First-principles data

h-BN (P6_3/mmc), uniaxial [0001] strain of +1.5%
functional: rev-vdW-DF2
remark: doubtful
harmonic average of the effective mass of holes over crystal directions: 1.150 mₑ

InAlO3, sheet
functional: PBEsol
remark: doubtful
harmonic average of the effective mass of holes over crystal directions: 5.123 mₑ

Zr2HfO6 (P-3m1), under 2.5 GPa
functional: PBE
harmonic average of the effective mass of holes over crystal directions: 0.715 mₑ

tetragonal Cu2HgI4, +2.4% (100) biaxial strain
functional: r²SCAN+D3(BJ)
harmonic average of the effective mass of holes over crystal directions: 0.547 mₑ

Ge3Si3N8 (P-6), +1.5% (0001) biaxial strain
functional: PBE+D3
remark: doubtful
harmonic average of the effective mass of holes over crystal directions: 3.149 mₑ

InGaSe2, sheet
functional: PBE+SOC
remark: doubtful
harmonic average of the effective mass of holes over crystal directions: 0.298 mₑ

BaSrZr2O6 (Fm-3m)
functional: PBEsol
remark: doubtful
harmonic average of the effective mass of holes over crystal directions: 1.223 mₑ

HfWO5 (Pmn21), at 8 GPa
functional: TPSS
remark: doubtful
harmonic average of the effective mass of holes over crystal directions: 3.100 mₑ